DFT results

Al5PAs2Sb2 [R3m]; DFT-PBEsol; calculated Eg 0.40 eV